DFT results

DFT (r2SCAN) predicts that orthorhombic NbV2Sb [Ama2, no. 40] has an occupation n_5p per Sb atom of 3.6 and a Sb 5p-band center vs. EF (occupied states) of -4.37 eV.